1. ZnS in F-43m, 90° Shockley partials, dislocation with b = 1/6⟨112⟩ lying along ⟨110⟩ in the (111) slip plane, lowest-lying core structure located, periodic dipole model, 18 Å between cores: dielectric-dependent r2SCAN hybrid on r2SCAN geometries (remark: not checked against measurements; a split core, whose energy depends on the cell) total energy per unit length of dislocation line, E_core + E_el + E_SF, S/Zn core average 0.606 eV/Å
2. InP in F-43m, undissociated screw dislocation, Burgers vector 1/2⟨110⟩, line along ⟨110⟩, core structure: shuffle set, in the middle of a six-membered ring, dipole array with cores 20 Å apart: dielectric-dependent r2SCAN hybrid on r2SCAN geometries (remark: not checked against measurements) total dislocation energy per unit length, core plus elastic 0.710 eV/Å
3. InAs in F-43m, Frank partial at the edge of a vacancy-type faulted loop, partial with b = 1/3⟨111⟩ bounding a (111) stacking fault, ξ ∥ ⟨110⟩, lowest-energy core of those found, dipole supercell with cores 16 Å apart: LAK on r2SCAN geometries (remark: not checked against measurements; the cell has little or no gap, so it may not be converged; a split core, whose energy depends on the cell) total energy per unit length of dislocation line, E_core + E_el + E_SF, As/In core average 0.748 eV/Å
4. GaN in P6_3mc, 30° 1/3⟨1-100⟩ partial dislocation on the basal plane, Burgers vector 1/3⟨1-100⟩, line along ⟨11-20⟩, glide plane (0001), core structure: Ga core: glide set, with its core atoms paired along the line; N core: glide set, unreconstructed, dipole array with cores 15 Å apart: dielectric-dependent r2SCAN hybrid on r2SCAN geometries (remark: not checked against measurements; the cell has little or no gap, so it may not be converged) total energy per unit length of dislocation line, E_core + E_el + E_SF, Ga/N core average 0.854 eV/Å
5. ZnO in P63mc, basal 30° Shockley partial, Burgers vector 1/3⟨1-100⟩, line along ⟨11-20⟩, glide plane (0001), core structure: glide set, unreconstructed, dipole array with cores 15 Å apart: dielectric-dependent r2SCAN hybrid on r2SCAN geometries (remark: not checked against measurements) total energy per unit length of dislocation line, E_core + E_el + E_SF, O/Zn core average 0.458 eV/Å
6. C in Fd-3m, Frank partial at the edge of a vacancy-type faulted loop, partial with b = 1/3⟨111⟩ bounding a (111) stacking fault, ξ ∥ ⟨110⟩, lowest-energy core of those found, dipole supercell with cores 11 Å apart: HSE06 on r2SCAN geometries (remark: not checked against measurements; a split core, whose energy depends on the cell) E_core + E_el + E_SF per unit length of dislocation 3.537 eV/Å
7. GaSb in F-43m, 90° Shockley partials, Burgers vector 1/6⟨112⟩, line along ⟨110⟩, glide plane (111), core structure: glide set, with the single-period reconstruction, dipole array with cores 21 Å apart: HSE06 on r2SCAN geometries (remark: not checked against measurements; the cell has little or no gap, so it may not be converged; an electronic state is unsure) total energy per unit length of dislocation line, E_core + E_el + E_SF, Ga/Sb core average 0.474 eV/Å
8. CdTe in F-43m, perfect dislocation of 60° character, dislocation with b = 1/2⟨110⟩ lying along ⟨110⟩ in the (111) slip plane, lowest-lying core structure located, periodic dipole model, 22 Å between cores: HSE06 on r2SCAN geometries (remark: not checked against measurements; a split core, whose energy depends on the cell) E/L (core + elastic), Cd/Te core average 0.561 eV/Å
9. V in Im-3m, pure edge ⟨100⟩ dislocation, Burgers vector b = ⟨100⟩, line direction ξ = ⟨011⟩, glide on (011), dipole supercell, d_core–core = 19 Å: RPBE on PBEsol geometries (remark: not checked against measurements) total dislocation energy per unit length, core plus elastic 1.053 eV/Å
10. Ge in Fd-3m, undissociated screw dislocation, Burgers vector 1/2⟨110⟩, line along ⟨110⟩, core structure: glide set, reconstructed with a double period, dipole array with cores 20 Å apart: HSE06 on r2SCAN geometries (remark: not checked against measurements) total dislocation energy per unit length, core plus elastic 0.810 eV/Å